First-principles data

Formula  Symmetry  System  Theory  Remark  Formation energy [eV]
Zr3TiN4  P-1  neutral Zr vacancy (site 2 of 2), 32-atom cell, from the pure elements  hybrid DFT (HSE06)  doubtful: it includes the strain energy of another functional's geometry  2.5